First-principles data

| Crystal | Symmetry | Method | Remark | Result |
|---|---|---|---|---|
| Si2(CN2)N2 | #41 | r2SCAN | signs depend on the cell's orientation | NLO coefficient d31 0.55 pm/V; NLO coefficient d33 -0.41 pm/V |
| La3MgAlS7 | #173 | r2SCAN | signs depend on the cell's orientation | NLO coefficient d33 -1.36 pm/V; NLO coefficient d31 -0.24 pm/V |
| SrAl2O4 (strontium aluminate) | #4 | r2SCAN | signs depend on the cell's orientation | NLO coefficient d22 0.05 pm/V |